* ZrBiSb (Pnma): r2SCAN meta-GGA magnetic moment per atom 0.00 μ_B/atom
* ZrCs2F6 (R-3m, rhombohedral): r2SCAN meta-GGA magnetic moment per atom 0.00 μ_B/atom
* Ag2V4O11 (Cm): r2SCAN meta-GGA magnetic moment per atom 0.00 μ_B/atom
* Ca2PI (R-3m): DFT (PBE) magnetic moment per atom 0.00 μ_B/atom
* AlCo3 (Fm-3m, cubic): r2SCAN meta-GGA magnetic moment per atom 1.22 μ_B/atom
* cubic RbGeBr3: HSE06+D3 magnetic moment per atom 0.00 μ_B/atom
* Ba2NdBiO6 (P21/c): r2SCAN meta-GGA (remark: 4f moments left out) magnetic moment per atom 0.00 μ_B/atom
* Cd(OH)2 (Imm2): r2SCAN+D4 magnetic moment per atom 0.00 μ_B/atom
* Heusler MnPd2Ge: r2SCAN meta-GGA magnetic moment per atom 1.08 μ_B/atom; vs experiment: saturation moment per atom = 0.8 μB (L21, spontaneous magnetisation at 4.2 or 5 K)
* NiTaSi (Pnma, orthorhombic): r2SCAN meta-GGA magnetic moment per atom 0.00 μ_B/atom
* BaBr2 (P-3m1, trigonal): DFT (PBE) magnetic moment per atom 0.00 μ_B/atom
* CaFeO5P (C2/c, monoclinic): r2SCAN meta-GGA magnetic moment per atom 0.00 μ_B/atom
* Mo2CaBaO8 (P-3m1, trigonal): HSE06 hybrid DFT magnetic moment per atom 0.00 μ_B/atom
* nisbite (NiSb2): DFT (PBE) magnetic moment per atom 0.00 μ_B/atom
* Be2Os (Fd-3m, cubic): r2SCAN meta-GGA magnetic moment per atom 0.00 μ_B/atom
* BiNiO3 (R3c): r2SCAN+U+rVV10 magnetic moment per atom 0.20 μ_B/atom
* V2Li4O7 (C2/m, monoclinic): DFT (PBE) magnetic moment per atom 0.00 μ_B/atom
* PdCoCl4 (P2/m, monoclinic): r2SCAN+rVV10 magnetic moment per atom 0.00 μ_B/atom
* V4BeSiSb2 (I4/mcm): r2SCAN meta-GGA magnetic moment per atom 0.00 μ_B/atom
* WAlO4 (P-1, triclinic): HSE06 hybrid DFT magnetic moment per atom 0.00 μ_B/atom
* Ba5O4S (I4/m, tetragonal): r2SCAN+rVV10 magnetic moment per atom 0.00 μ_B/atom
* Mn5O8 (R-3m, rhombohedral): r2SCAN+U magnetic moment per atom 0.69 μ_B/atom
* Zn4KP3 (R-3m, rhombohedral): DFT (PBE) magnetic moment per atom 0.00 μ_B/atom
* Pt2Lu7S2 (Imm2, orthorhombic): DFT (PBE) magnetic moment per atom 0.00 μ_B/atom
* TiHg3S2F6 (P-3m1, trigonal): r2SCAN+rVV10 magnetic moment per atom 0.00 μ_B/atom
* ScGa (P4/mmm): BEEF-vdW magnetic moment per atom 0.00 μ_B/atom
* CsMgAs (P4/nmm): DFT (PBE) magnetic moment per atom 0.00 μ_B/atom
* Cu3Rh2Sr (Cmmm, orthorhombic): r2SCAN meta-GGA magnetic moment per atom 0.00 μ_B/atom
* V3OsBe3 (P6mm): DFT (PBE) magnetic moment per atom 0.00 μ_B/atom
* layered VLiO2: DFT (PBE) magnetic moment per atom 0.00 μ_B/atom
* Nb3Fe3SbTe3 (R3m, rhombohedral): r2SCAN+rVV10 magnetic moment per atom 0.00 μ_B/atom
* Cs3SbS4 (Cmc21, orthorhombic): r2SCAN+rVV10 magnetic moment per atom 0.00 μ_B/atom